DFT results

When the (110) surface of VCo8 (space group I4/mmm) (15.7 Å film) is calculated with PBEsol (remark: doubtful), the work function φ is 4.73 eV. When the (10-10) facet of RuZn2Si (ruthenium zinc silicide) (space group P63/mmc) (3.4 Å thick film) is calculated with HSE06 (remark: doubtful), the average DOS within approximately ±0.2 eV of the Fermi level is 0.337 states/eV per atom. We ran SOGGA on neutral antisite Nb on the Rh sublattice in Nb-Rh-Co compound NbRhCo2 (space group P4/mmm) (32-atom supercell, referenced to the pure elements) (remark: doubtful: it includes the strain energy of another functional's geometry) and found that its defect formation energy is 1.24 eV. When 6H-perovskite Ru2CaBa3O9 is calculated with HISS (remark: not the ground state), the calculated largest gap near EF is 1.857 eV, the calculated energy gap between occupied and unoccupied states is 1.857 eV and the largest atomic spin magnetic moment is 1.232 μB. When the (11-20) surface of CaLaPTe (space group R3m) (6.5 Å film) is calculated with mBEEF, the calculated electronic band gap is 1.00 eV. When a Br-for-Se substitution (site 1 of 4) in 6R-TaSe2 (1-in-16 replacement) is calculated with r2SCAN+D3(BJ), the lattice parameter along the a axis is 3.483 Å, the c lattice constant is 38.17 Å, the mean dopant-site bond length (CN = 3) is 2.757 Å and the change in cell volume per atom is 1.801 %. When the (110) facet of Sc-Co-Pd compound Sc3Co2Pd (space group P4/mmm) (8.9 Å thick film) is calculated with r²SCAN, the mean distance to the closest neighbouring atom is 2.659 Å, the separation of the film's two opposite outermost atomic planes is 6.867 Å and the shortest interatomic distance d_min is 2.565 Å. When a neutral Al vacancy defect in AlAgSiTe4 (space group I-4) (35-atom supercell, referenced to the pure elements) is calculated with SevenNet-l3i5 (machine-learned potential), the defect formation energy is 1.92 eV. We ran r2SCAN+SOC on the (010) facet of Ba-Pt-Au-Bi compound BaPtAuBi2 (space group P21/m) (9.8 Å thick film) and found that its average DOS within approximately ±0.2 eV of the Fermi level is 0.427 states/eV per atom. We ran r²SCAN on Hf substituting for Nb in NbMo3 (space group P4/mmm) (1 in 8) and found that its average DOS within approximately ±0.4 eV of the Fermi level is 0.527 states/eV per atom. When a P-for-O substitution (site 2 of 3) in clinoenstatite-type MgGeO3 (1-in-24 replacement) is calculated with r²SCAN, the substitution energy is 6.83 eV. When the (001) facet of Pb5Sn2Se7 (lead tin selenide) (space group C2/m) (9.5 Å thick film) is calculated with HISS, the calculated electronic band gap is 1.06 eV.